First-principles data

Ta2C [P-3m1], Cr migration by the vacancy mechanism, on Ta's site, paired with a vacancy of Ta / RPBE on r2SCAN geometries / magnetic moment of Cr in the lowest-energy state 1.87 μB
AlMo3 [Pm-3n], Cr substituting for Mo / PBEsol on r2SCAN geometries / magnetic moment on the Cr atom 0 μB